{"formula": "a-InGaO (In:Ga = 2:1)", "case": "In atom (bonded to 6 O; 2.89 Å from the defect) at interstitial H (charge -1; as a hydroxyl; nearest metals In at 2.4 Å, In at 2.5 Å, In at 2.5 Å, In at 2.9 Å and Ga at 3.2 Å)", "xc": "r2SCAN meta-GGA", "remark": "not checked against measurements; a learned potential made the glass; it may ionize in a larger cell; metals trap two of the electrons, and in HSE06 such forms are almost never as stable as charge +1; includes a lasting rearrangement of the glass; without the cell's charged background, about 0.2 eV higher per unit of positive charge; with the core hole its sign may differ", "In 1s binding energy shift without final-state effects, relative to the In average in the defect-free film [eV]": 0.39, "change in the atom's initial-state In 1s binding energy on introducing the defect [eV]": -0.18}